## C (Fd-3m), in biaxial tension in (110), equal strains in the plane, free along its normal
HSE06 on r2SCAN geometries results
remark: on a coarse k-mesh that may miss the band edges
band gap (at r2SCAN's highest stress): 1.37 eV